First-principles data

We ran r²SCAN on hexagonal W2ReC3 in P-6m2 and found that its shear modulus of elasticity is 300 GPa and its Young's modulus (Y) is 726 GPa.
We ran r²SCAN+rVV10 on Ir (111) on a cubic ZrO2 (111) substrate and found that its shortest film–substrate distance is 2.10 Å and its dipole-induced potential shift at the interface is 0.573 eV.
We ran DD-r²SCANH with spin-orbit coupling on monoclinic Ca2PbTiO6 in P21/c and found that its minimum direct energy gap less the fundamental gap with the dielectric-dependent hybrid DD-r²SCANH is 0.25 eV.
We ran HSE06 + spin-orbit coupling on the Si0.53125Ge0.40625Sn0.0625/Si interface on Si(001) and found that its conduction band offset ΔEc (positive if lower in Si0.53125Ge0.40625Sn0.0625) is -0.127 eV, its valence band offset ΔEv (positive if lower in Si) is 0.631 eV, its calculated band gap of Si0.53125Ge0.40625Sn0.0625 is 0.619 eV and its calculated band gap of Si is 1.12 eV.
We ran r²SCAN on Sc6In2O in P-3m1 and found that its ΔEf is -1.07 eV per atom.
When hexagonal C (0001) on a SnO2 (110) substrate, fit 2 is calculated with r²SCAN+rVV10, the shortest film–substrate distance is 2.85 Å and the dipole-induced potential shift at the interface is -1.98 eV.
When a LiBr (100)/CdSnP2 (100) heterostructure is calculated with r²SCAN+rVV10 with HSE06 band edges, the valence band offset ΔEv (positive if lower in CdSnP2) is -2.26 eV and the conduction band offset ΔEc (positive if lower in CdSnP2) is 2.68 eV.
We ran r²SCAN+rVV10 on Fm-3m PtIn2(111) on F-43m ZnS(111)B, fit 4 (remark: this method failed a lab check: work of separation) and found that its ideal work of separation (W_sep) is 1.21 J/m2.
We ran r²SCAN+rVV10 with HSE06 band edges on a CaSe (100)/YCuO2 (11-20) heterostructure and found that its valence band offset ΔEv (positive if lower in YCuO2) is 1.19 eV and its conduction band offset ΔEc (positive if lower in YCuO2) is 0.105 eV.
When the Co2Si/AlGaSb2 (110) interface is calculated with r²SCAN with HSE06 band edges (remark: this method failed a lab check: a barrier's change between two contacts on one III–V crystal; this method failed a lab check: a barrier's change between two nitrides or other such compounds on Si or Ge), the ΦBn is 0.217 eV and the ΦBp is 0.631 eV.
We ran r²SCAN+rVV10 on SiH on Bi2Te3 and found that its binding energy between the layers is 8.33 meV Å⁻², its interlayer separation is 2.85 Å and its interface dipole (ID) is -0.0370 eV.
When P63/mcm Ti5Si3(10-10) on P21/m ZrS3(001) is calculated with r²SCAN+rVV10 with HSE06 band edges (remark: this method failed a lab check: a barrier's change between two metals on one substrate), the ΦBn is 0.0929 eV and the ΦBp is 1.87 eV.
We ran r²SCAN on tetragonal YNi2Si2 in I4/mmm and found that its average volume per atom is 14.7 Å3/atom.
We ran r²SCAN+rVV10 on cubic ZnS (110) on a B6As (10-11) substrate and found that its shortest film–substrate distance is 1.93 Å and its dipole-induced potential shift at the interface is -1.22 eV.
When tetragonal ZnSbP in P41 is calculated with r²SCAN, the B0 is 56 GPa.
When PtTe2 on PtSeTe is calculated with r²SCAN+rVV10 with HSE06 band edges, the conduction band offset ΔEc (positive if lower in PtSeTe) is -0.194 eV.